First-principles data

[rev-vdW-DF2] reaction Hf(HCl)Cp(NH)Cl* → HfCp(NH)Cl* + HCl* on Hf/N-terminated HfN(100) (remark: this method missed its lab check; only an estimate, as no saddle converged; a reactant or product has no intact minimum): activation barrier from the adsorbed reactant = 0.13 eV
[rev-vdW-DF2] the reaction cyclo[CH(SiH)CHCHCHCH]* → (Cp)* + SiH* on Mo/Si-terminated tetragonal MoSi2(110) (remark: this method missed its lab check): activation barrier from the adsorbed reactant = 0.73 eV
[RPBE//rev-vdW-DF2] the reaction SiH3N(CH3)2* → SiH2N(CH3)2* + H* on Si-terminated C54-TiSi2(111) precovered with 8.8 CH3 per nm², 1.36 nm² cell (remark: the surface itself rearranges; an adsorbed state may be short-lived; it may split as it lands; the barrier may be far too high, as the path may not begin at the reactant's lowest pose; the layer rearranges into a higher form than its reference, and a lower one may exist; may include a further rebuilding of the surface; the reactant is unbound in this method, so this means little): activation barrier from the adsorbed reactant = 2.04 eV
[RPBE//rev-vdW-DF2] reaction Ru(chd)(CO)3* → Ru(chd)(CO)2* + CO* on Al-terminated RuAl(100) precovered with 4.3 C2H5 per nm², 1.61 nm² cell, chd: 1,3-cyclohexadiene (remark: the saddle has no imaginary mode on a rigid slab; DFT didn't follow the whole path; the reactant is unbound in this method, so this means little): activation barrier from the adsorbed reactant = 3.44 eV
[optB88-vdW//rev-vdW-DF2] the reaction Hf(CH3)2Cp2* → Hf(CH2)(CH3)Cp2* + H* on Si-terminated HfSi(210) (axes b < c < a) (remark: the same calculation in rev-vdW-DF2 missed its lab check): activation barrier from the adsorbed reactant = 1.01 eV, energy of the transition state relative to the gas-phase reactant = -0.36 eV
[RPBE//rev-vdW-DF2] the reaction MoH2Cp2* → MoH2(Cp)* + (Cp)* on Mo(110) precovered with 11.4 H per nm², 1.75 nm² cell (remark: an adsorbate's ring lies on the surface, and has nearly left its metal; an adsorbed state may be short-lived): activation barrier from the adsorbed reactant = 0.17 eV
[optB88-vdW//rev-vdW-DF2] decomposition of surface-bound SiHCl3 to surface-bound SiHCl2 and Cl on Si-terminated PtSi(011) (b < a < c) bearing an Si precoverage of 15.8 per nm², slab area 1.58 × 10⁻¹⁴ cm² per cell (remark: the same calculation in rev-vdW-DF2 missed its lab check on clean surfaces' barriers; the search may have missed a lower arrangement of the layer; the saddle is mainly another motion than the bond's breaking): activation barrier from the adsorbed reactant = 0.48 eV, energy of the transition state relative to the gas-phase reactant = -0.05 eV
[rev-vdW-DF2] dissociation step *CH3NCH → *CH3N + *CH on the (0001) facet of Ti5Si3 terminated by both Si and Ti (remark: this method missed its lab check; the program warned about an electronic state): activation barrier from the adsorbed reactant = 1.11 eV
[optB88-vdW//rev-vdW-DF2] the reaction Rh(acac)(CO)2* → Rh(CO)2* + acac* on Rh(111) precovered with 15.9 Zn per nm², 1.57 nm² cell, acac: acetylacetonate (remark: the same calculation in rev-vdW-DF2 missed its lab check on clean surfaces' barriers; the saddle is mainly another motion than the bond's breaking): activation barrier from the adsorbed reactant = 0.24 eV, energy of the transition state relative to the gas-phase reactant = -0.84 eV
[optB88-vdW//rev-vdW-DF2] the reaction Ni(CH2CHCH2)2* → Ni(CH2CHCH2)(CH2CHCH)* + H* on Ni-terminated δ-Ni2Si(100) (axes b < a < c) precovered with 7.6 H per nm², 1.05 nm² cell (remark: the same calculation in rev-vdW-DF2 missed its lab check on clean surfaces' barriers; the layer rearranges into a higher form than its reference, and a lower one may exist): activation barrier from the adsorbed reactant = 1.00 eV, energy of the transition state relative to the gas-phase reactant = -1.44 eV
[optB88-vdW//rev-vdW-DF2] reaction Ru(Me-amd)2(CO)2* → Ru(Me-amd)(CO)2* + Me-amd* on Ru(10-15) precovered with 23.6 B per nm², 1.69 nm² cell, Me-amd: N,N'-dimethylacetamidinate (remark: the same calculation in rev-vdW-DF2 missed its lab check on clean surfaces' barriers; the search may have missed a lower arrangement of the layer; the barrier may be too low, as DFT didn't follow the whole path): activation barrier from the adsorbed reactant = 1.40 eV, reverse activation barrier from the separately adsorbed products = 5.49 eV, energy of the transition state relative to the gas-phase reactant = -2.32 eV
[RPBE//rev-vdW-DF2] the reaction SiH4* → SiH3* + H* on Si-terminated tetragonal WSi2(112) precovered with 18.5 W per nm², 1.24 nm² cell (remark: an adsorbed state may be short-lived; it may split as it lands; the surface itself rearranges; the layer rearranges into a higher form than its reference, and a lower one may exist; the layer is metastable; only an estimate, as no saddle converged): activation barrier from the adsorbed reactant = 0.49 eV
[RPBE//rev-vdW-DF2] Si2H6* → SiH3SiH2* + H* step on Ni/Si-terminated NiSi(111) carrying 0.6 preadsorbed 1,4-diisopropyl-1,4-diazabutadiene (iPr-dad) ligands per nm², 1.54 nm² cell, iPr-dad: 1,4-diisopropyl-1,4-diazabutadiene (remark: an adsorbed state may be short-lived; the reactant is unbound in this method, so this means little): activation barrier from the adsorbed reactant = 0.04 eV
[RPBE//rev-vdW-DF2] Nb(CH3)3Cl2* → Nb(CH3)2Cl2* + CH3* step on Si-terminated NbSi2(10-12) already holding 6.5 CH3* per nm², slab area 1.53 × 10⁻¹⁴ cm² per cell (remark: the surface itself rearranges; the barrier may be far too high, as the path may not begin at the reactant's lowest pose; the saddle has no imaginary mode on a rigid slab; the layer rearranges into a higher form than its reference, and a lower one may exist; may include a further rebuilding of the surface; the reactant is unbound in this method, so this means little): activation barrier from the adsorbed reactant = 3.79 eV
[rev-vdW-DF2] the reaction CH3CH* → CH3C* + H* on Al-terminated NiAl(100) (remark: this method missed its lab check): activation barrier from the adsorbed reactant = 1.40 eV
[RPBE//rev-vdW-DF2] MoO2* → MoO* + O* on Si-terminated Mo3Si(110) with 14.8 Si/nm² preadsorbed, slab area 1.35 × 10⁻¹⁴ cm² per cell (remark: the surface itself rearranges; a ligand has nearly left the adsorbed molecule; the layer has a lower arrangement that the search missed; the saddle has no imaginary mode on a rigid slab; a lower path, on which other bonds change too, may exist; the barrier may be too low, as DFT didn't follow the whole path): activation barrier from the adsorbed reactant = 0.28 eV